Calculated properties

CN(ads) on W(110) (A = 1.14 nm²) was studied in r2SCAN+rVV10//rev-vdW-DF2, where its coverage-dependent average formation energy per adsorbate, θ = 0.9 nm⁻², relative to CH₄, NH₃ and H₂ in the gas phase equals 0.26 eV, its coverage-dependent average formation energy per adsorbate, θ = 1.8 nm⁻², relative to CH₄, NH₃ and H₂ in the gas phase equals 0.21 eV, its coverage-dependent average formation energy per adsorbate, θ = 2.6 nm⁻², relative to CH₄, NH₃ and H₂ in the gas phase equals 0.27 eV, its coverage-dependent average formation energy per adsorbate, θ = 3.5 nm⁻², relative to CH₄, NH₃ and H₂ in the gas phase equals 0.30 eV, its coverage-dependent average formation energy per adsorbate, θ = 4.4 nm⁻², relative to CH₄, NH₃ and H₂ in the gas phase equals 0.45 eV and its coverage-dependent average formation energy per adsorbate, θ = 5.3 nm⁻², relative to CH₄, NH₃ and H₂ in the gas phase equals 0.55 eV.